DFT results

- CrFe3Se4 [P-43m]: PBEsol+DMFT largest lasting moment of a d shell in the paramagnet 2.394 μB, largest instantaneous moment of a d shell 2.666 μB
- Al3Ga3P2As4 [P3m1]: HSE06 theoretical smallest direct gap 1.863 eV
- FeCo3Si2 [C2/m], C2/m order with 41% unlike pairs: r2SCAN (remark: doubtful) energy of formation -0.26 eV per atom
- MgCd3O4 [Cmmm], Immm order: N12 theoretical band gap 0.17 eV
- TiPt2Al5 [I4/mmm], -2.4% uniaxial strain along [100]: PBEsol+DMFT largest lasting moment of a d shell in the paramagnet 0.066 μB, largest instantaneous moment of a d shell 1.635 μB, mass enhancement of the quasiparticles 1.071
- BaSiOSe2 [P212121]: HSE06 density 4.368 g/cm³, mean distance to the nearest neighbour 2.110 Å, lattice constant a 4.779 Å, lattice constant b 8.659 Å, lattice constant c 12.47 Å, mean distance from the Ba site to its first shell of neighbours 2.774 Å
- SnSb4Se7 [P-3m1]: rev-vdW-DF2 bulk modulus 40 GPa
- NaK3ZrSe2S2 [Cmm2]: r²SCAN+SOC energy of formation -1.41 eV per atom
- Ta6MoW4Rh [Imm2]: PBEsol volume 16.3 Å³ per atom
- ordered Sr0.5Ca0.5Ag2GeS4 [P222]: r2SCAN volume 22.2 Å³ per atom
- Ti2MnRh2PdGa2 [P-4m2]: AM05 (remark: doubtful: it includes the strain energy of another functional's geometry) energy of formation -0.73 eV per atom
- vanadium digermanide (VGe2) [I4/mmm]: MS-PBEl volume 14.4 Å³ per atom
- WNi7 [I4/mmm]: MACE-MPA-0 (machine-learned potential) energy of formation -0.04 eV per atom
- coesite (silica): HSE06+BSE binding energy of the lowest direct exciton 1.012 eV, refractive index at 589 nm with excitons 1.636 [expt.: refractive index 1.596 (coesite, at 589 nm, mean index); SiO2 (α-quartz, P3121): exciton binding energy 0.6 eV (single crystal, approximate, absorption edge minus first exciton peak)]
- ScCoGeC [Pmc21]: r2SCAN energy of formation -0.04 eV per atom
- Co [Fm-3m]: HSE06 theoretical band gap 0.00 eV [expt.: band gap 0 eV (A1, metallic, no gap)]